Li4C2PN3 in Amm2, No. 38, uniaxial strain ε = +1.2% along [001] by PBEsol => maximum first-shell bond length around carbon 1.245 Å, mean transverse strain ε_trans -0.538 %
L12 NiAu3, pressurized to 2 GPa by PBE => mean atomic volume 16.0 Å³ per atom
MoNbS3Se in P3m1, No. 156, pressurized to 2 GPa by rev-vdW-DF2 => average DOS within approximately ±0.2 eV of the Fermi level 0.470 states/eV per atom
NbTaC2 in P4/mmm, No. 123, uniaxial strain ε = +1.5% along [110] by TPSS => mean atomic volume 11.3 Å³ per atom
Mg4H2O5 in P-3m1, No. 164, +1.5% strain along the [1-100] axis, no transverse cell relaxation by optB88-vdW => calculated band gap Eg 4.38 eV
Hf2TiSnO8 in P-42m by PBE (remark: doubtful) => directional harmonic mean hole mass ⟨1/mh*⟩⁻¹ 2.181 m_0
CdMgSSe in P3m1, No. 156, under biaxial strain of -1.6% in the (10-10) plane by r2SCAN => minimum optical phonon frequency ω_min at the Γ point (imaginary modes negative) 56.01 cm⁻¹, average electronic part of the relative permittivity 4.897, directionally averaged long-wavelength refractive index 2.213
Ga2In4Sb3As3 in P-4m2, No. 115, uniaxial strain ε = +1% along [110] by PBE => mean atomic volume 31.0 Å³ per atom